With transition-state theory on rev-vdW-DF2//r2SCAN+rVV10, we obtain for the reaction [C5H9O2]* + Ru(tmm)(CO)3 → [C5H9O2]Ru(tmm)(CO)2* + CO (Ru(tmm)(CO)3 = tricarbonyl(trimethylenemethane)ruthenium) at a full inhibitor layer of pivalic acid (bound by tBuCOOH + OH* → C5H9O2* + H2O; 2.8 per nm²) on amorphous SiO2 with 4.1 OH per nm² (1.45 nm² cell, gas at 10 Pa) (remark: not checked against measurements; an unconfirmed saddle; one patch of a glass that a learned potential made; the slab has a lower form; with estimated vibrations) an Arrhenius activation energy at 250 °C, relative to the adsorbed state of 2.07 eV, a log10 of the rate constant from the adsorbed state in s⁻¹ at 250 °C of -8.0, a log10(k_rev/s⁻¹) at 250 °C of 9.2 and a log10 of the reactive uptake coefficient at 250 °C of -21.3.